First-principles data

HSE06 run on monoclinic HfO2, nearest-neighbor N_O–N_O pair, charge +3, spin 1/2, on the O site with 3 Hf at a mean 2.08 Å and the O site with 3 Hf at a mean 2.08 Å, about C1 symmetry, nucleus: O with 4 Hf at 2.09 to 2.35 Å, 2.71 Å from the atom with the most spin finished: principal ¹⁷O hyperfine value (smallest in size) = -2.43 MHz, principal ¹⁷O hyperfine value (middle in size) = -2.44 MHz, principal ¹⁷O hyperfine value (largest in size) = -7.08 MHz, core-polarization part of the isotropic ¹⁷O hyperfine coupling = 1.00 MHz
HSE06 run on monoclinic InGaZnO4 in P2/m, monoclinic, V_Zn, Ga and Zn ordered in rows, charge -1, spin 1/2, about Cs symmetry, nucleus: O with 3 In at 2.20 to 2.21 Å, with the most spin (remark: this charge is never the stable one) finished: principal ¹⁷O hyperfine value (smallest in size) = 71.4 MHz, principal ¹⁷O hyperfine value (middle in size) = 71.7 MHz, principal ¹⁷O hyperfine value (largest in size) = -298 MHz, core-polarization part of the isotropic ¹⁷O hyperfine coupling = 107 MHz
HSE06 run on 4H-SiC in P63mc, F on C's site next to interstitial O, 4H polytype, charge 0, spin 1/2, on the quasi-cubic site of C, about Cs symmetry, nucleus: O with 2 Si at 1.64 to 1.65 Å, part of the defect, 2.79 Å from the atom with the most spin (remark: probably depends on the cell's size) finished: principal ¹⁷O hyperfine value (smallest in size) = -47.5 MHz, principal ¹⁷O hyperfine value (middle in size) = -48.1 MHz, principal ¹⁷O hyperfine value (largest in size) = -52.4 MHz, core-polarization part of the isotropic ¹⁷O hyperfine coupling = -0.35 MHz
HSE06 run on α-Al2O3, nearest-neighbor O_i–O_i pair, charge +2, spin 1, about C1 symmetry, nucleus: O with 4 Al at 1.87 to 1.99 Å, 2.41 Å from the atom with the most spin finished: principal ¹⁷O hyperfine value (smallest in size) = -0.25 MHz, principal ¹⁷O hyperfine value (middle in size) = -0.29 MHz, principal ¹⁷O hyperfine value (largest in size) = -18.7 MHz, core-polarization part of the isotropic ¹⁷O hyperfine coupling = 4.96 MHz